Calculated properties

3R-MoS₂, Tiᵢ | hybrid DFT (HSE06) | distance between Ti and its nearest neighbor S in the +2 charge state: 2.43 Å | distance between Ti and its nearest neighbor S in the +1 charge state: 2.42 Å | distance between Ti and its nearest neighbor S in the 0 charge state: 2.42 Å
an isolated pair of neutral As and Se atoms, lowest electronic state found, relative to the separate atoms | scalar-relativistic ωB97M-V (remark: not checked against measurements) | interatomic potential energy U(r) at r = 2 Å: -2.997 eV